Simulation summary

SevenNet-0 (machine-learned potential) predicts that InAlS2 (#166) (remark: without LO-TO splitting) has a top optical phonon of 361 cm-1.
DFT-PBEsol gives Li3CrO3H3 (#146) (remark: without LO-TO splitting) a top optical phonon of 1573 cm-1.
DFT (r2SCAN) predicts that Ru7Si2O12 (#15) (remark: doubtful: the cells may be in different spin or electronic states, so their differences needn't come from the stated change; without LO-TO splitting) has a top optical phonon of 921 cm-1.
hybrid DFT (HSE06) gives ScAgZnAl (#216) (remark: without LO-TO splitting) a top optical phonon of 238 cm-1.
MACE-MPA-0 (machine-learned potential) gives Nb5RuGe2 (P-4m2) (remark: without LO-TO splitting) a top optical phonon of 244 cm-1.
DFT-PBEsol gives Pt2Ni3In4 (#156) (remark: without LO-TO splitting) a top optical phonon of 276 cm-1.
SevenNet-l3i5+D3(BJ) (machine-learned potential) predicts that C18H15ClF3NO (#1) (remark: without LO-TO splitting) has a top optical phonon of 3324 cm-1.
DFT-PBEsol predicts that C4H12I4N2 (#2) (remark: without LO-TO splitting) has a top optical phonon of 3042 cm-1.
DFT-PBEsol gives zincblende SiSn (+1.5% biaxial strain in the (111) plane) (remark: doubtful: differences from other cells or methods may come from unequal k-meshes, smearings or other settings; without LO-TO splitting) a top optical phonon of 337 cm-1.
hybrid DFT (HSE06) predicts that ScInTe2 (#166) (remark: without LO-TO splitting) has a top optical phonon of 242 cm-1.
rVV10 gives C11H12FIN4O3 (#1) (remark: doubtful: the cell isn't fully relaxed; without LO-TO splitting) a top optical phonon of 3548 cm-1.
PET-OMat-S (machine-learned potential) predicts that WPO4F (#15) (remark: without LO-TO splitting) has a top optical phonon of 1123 cm-1.